DFT results

compound, space group, functional, bulk modulus [GPa], observed
tausonite (strontium titanate), -, r²SCAN, 190, bulk modulus = 179 GPa
tripotassium hydrogen diselenate, C2/c, r²SCAN, 26, -
SrIn4, I4/mmm, r²SCAN, 41, -